According to hybrid DFT (HSE06), the complex formed by a Si vacancy and P substituting for Si in zinc-blende SiC (3C polytype, charge 0, spin 3/2, about Cs symmetry, nucleus: Si with 4 C at 1.83 to 1.92 Å, 4.91 Å from the atom with the most spin, mean of 2 alike) (remark: the isotropic part lacks core polarization) has an isotropic ²⁹Si hyperfine coupling a of 10.1 MHz and an axial ²⁹Si hyperfine coupling b (A∥ = a + 2b) of -0.19 MHz.

According to r2SCAN on HSE06 geometries, interstitial Ir in β-Si3N4 (space group P63/m) (charge -2, spin 1/2, about C3h symmetry, nucleus: Si with 4 N at 1.78 to 1.86 Å and 1 Ir at 2.45 Å, 2.45 Å from the atom with the most spin, mean of 3 alike) (remark: this charge is never the stable one; the isotropic part lacks core polarization) has an isotropic ²⁹Si hyperfine coupling a of -6.39 MHz and an axial ²⁹Si hyperfine coupling b (A∥ = a + 2b) of -4.49 MHz.

At the PBEsol on HSE06 geometries level, the complex formed by vanadium in an interstitial position and a substitutional Au dopant in c-Si (charge +1, spin 1/2, about C2v symmetry, nucleus: Si with 4 Si at 2.33 to 2.42 Å and 1 V at 2.47 Å, 2.47 Å from the atom with the most spin, mean of 2 alike) (remark: the ground state is unsure; may be spin-contaminated; rough, as it's sensitive to the k-mesh; the isotropic part lacks core polarization) shows an isotropic ²⁹Si hyperfine coupling a of 8.96 MHz and an axial ²⁹Si hyperfine coupling b (A∥ = a + 2b) of 1.85 MHz.

At the r2SCAN on HSE06 geometries level, Ir substituting for Si in zinc-blende Si0.5Ge0.5 (space group F-43m, No. 216) (an ordered alloy, charge 0, spin 1/2, about C3v symmetry, nucleus: Si with 4 Ge at 2.40 Å, 7.78 Å from the atom with the most spin, mean of 3 alike) (remark: rough, as it's sensitive to the k-mesh; the isotropic part lacks core polarization) shows an isotropic ²⁹Si hyperfine coupling a of -7.33 MHz and an axial ²⁹Si hyperfine coupling b (A∥ = a + 2b) of -1.37 MHz.

According to r2SCAN on HSE06 geometries, vanadium (V, which isn't a vacancy) on Si's site in Si2N2O (space group Cmc21) (charge -1, spin 1, about C1 symmetry, nucleus: Si with 1 O at 1.64 Å and 3 N at 1.67 to 1.74 Å, 3.0 Å from the atom with the most spin, mean of 2 alike) (remark: the isotropic part lacks core polarization) has an isotropic ²⁹Si hyperfine coupling a of -14.4 MHz and an axial ²⁹Si hyperfine coupling b (A∥ = a + 2b) of -0.78 MHz.

According to hybrid DFT (HSE06), Mn substituting for Hf in hafnon (HfSiO4) (charge -1, spin 2, about C2v symmetry, nucleus: Si with 4 O at 1.63 to 1.64 Å, 3.62 Å from the atom with the most spin, mean of 2 alike) (remark: the isotropic part lacks core polarization) has an isotropic ²⁹Si hyperfine coupling a of -2.23 MHz and an axial ²⁹Si hyperfine coupling b (A∥ = a + 2b) of -0.42 MHz.